formula & symmetry & case & functional & remark & E_form [eV/atom] \\
\hline
monoclinic Pt3TaTeSe7 & No. 6 & 2D sheet, layer count 1 & rVV10 & - & -0.28 \\
trigonal AlIn2B3P3Sb3 & No. 157 & - & PBEsol+D3(BJ) & - & 0.09 \\
FeNi2 & P-62m & - & r2SCAN & doubtful: it includes the strain energy of another functional's geometry & -0.02 \\
cubic Hf3Zn3N & No. 227 & - & vdW-DF & doubtful: it includes the strain energy of another functional's geometry & -0.76 \\
rhombohedral KInI3 & No. 146 & - & HSE06 & - & -1.06 \\
tetragonal CaLaSe2 & No. 123 & - & SevenNet-0 (machine-learned potential) & - & -1.97 \\
orthorhombic Ba2SrPd & No. 71 & - & PBEsol & - & -0.33 \\
RbKMn2Cl6 & Cmmm & - & WC & doubtful: it includes the strain energy of another functional's geometry & -1.43 \\